- Al-substituted (Ru site) asymmetric 52.2° Σ75 (3 -4 0)/(2 -11 10) boundary in RuAl (CsCl type), lowest-energy candidate structure, antisites per unit area: 1.5 nm⁻²: RPBE (remark: not checked against measurements) ⟨E_seg⟩ per antisite atom (bulk RuAl substitutional reference, negative if bound) -1.18 eV
- S substituting for Ru at the metastable form of the coincidence interface of RuAl(110) with O-terminated α-quartz SiO2(0001), one solute atom per 1.26 nm², matched at 10:6 surface cells, rotated by 0°, SiO2 strained by 1.1% and -1%: DFT-PBEsol (remark: not checked against measurements; an idealized interface, with no sites tried inside the SiO2; the partner has distorted; the clean interface may be only metastable; a lower, rearranged form isn't counted; the interface was relaxed in a higher electronic state) segregation energy at the most stable site, relative to a substitutional site in bulk RuAl (negative = favorable segregation) -4.08 eV
- Si substituting for Ru at the coincidence interface of RuAl(110) with Ta-terminated WC-type TaN(0001), A = 1.51 nm² per solute, coincidence lattice of 6:10 surface meshes, azimuthal rotation 24.7°, TaN strained by 1.6% and -0.5%: DFT-r2SCAN (remark: not checked against measurements; an idealized interface, with no sites tried inside the TaN; a lower, rearranged form isn't counted) segregation energy at the most stable site, relative to a substitutional site in bulk RuAl (negative = favorable segregation) -0.16 eV
- Si in place of Ru at the RuAl(110) / TiN(111) (Ti-terminated) coincidence interface, substituting at the most open Ru lattice site, areal density one solute per 1.64 nm², 13:21 cell matching, rotation angle 11.3°, TiN in-plane strains of 1.7% and -1.2%: DFT-r2SCAN (remark: not checked against measurements; an idealized interface, with no sites tried inside the TiN) segregation energy from substitutional solution in the RuAl bulk (negative when the solute is bound) 0.09 eV
- Cl on the Al site at the coincidence interface between RuAl(110) and Si-terminated 3C-SiC(111), A = 1.64 nm² per solute, coincidence lattice of 13:20 surface meshes, azimuthal rotation 16.1°, SiC strained by 0.8% and -1.3%: RPBE (remark: not checked against measurements; an idealized interface, with no sites tried inside the SiC) segregation energy at the most stable site, relative to a substitutional site in bulk RuAl (negative = favorable segregation) -2.33 eV